near-interface Si2O≡Si• center with added F in SiO2/Si(001), 1.3 Å into the Si from interface 1 by DFT-r2SCAN (remark: one site in one model; shallow levels aren't counted; a lower structure may be missing) → charge state of lowest formation energy over the whole Si band gap 0.00 e